Calculated properties

Crystal & Functional & Remark & Separation from the next energy level [meV] \\
\hline
Si with 1×10¹⁶ cm⁻³ B at +0.6% strain & VASP (PBEsol) & the next with an even envelope & 24.9 \\
InP containing 1×10¹⁴ Cd atoms/cm³ and strained by +0.52% & VASP (r2SCAN) & the next with an even envelope & 24.4 \\
GaAs doped with Ge to 2.2×10¹³ cm⁻³ at a strain of +0.5% & effective-mass theory with HSE06 parameters and dopant level & the next with an even envelope & 20.8 \\
GaAs containing 1.8×10¹⁴ Si atoms/cm³ and strained by +0.3% & VASP (PBEsol) & the next with an even envelope & 9.90 \\
GaAs:Zn (N_Zn = 1.1×10¹⁵ cm⁻³, ε = +0.27%) & VASP (r2SCAN) & the next with an even envelope & 11.0 \\
Si with 1×10¹⁶ cm⁻³ Ga & VASP (PBEsol) & the next with an even envelope & 0 \\
Si doped with 7×10¹⁴ cm⁻³ Sb under −0.025% strain & effective-mass theory with HSE06 parameters and dopant level & the next with an even envelope & 7.03 \\
GaP with 1×10¹³ cm⁻³ Zn at +0.5% strain & VASP (PBEsol) & the next with an even envelope & 26.3 \\
Si doped with 9×10¹⁴ cm⁻³ As under +0.36% strain & VASP (PBEsol) & the next with an even envelope & 4.10 \\